Computed values

Formula & Symmetry & Theory & Volume per atom [Å3/atom] \\
\hline
MgCdSn2O6 & R3 & r²SCAN & 12.1 \\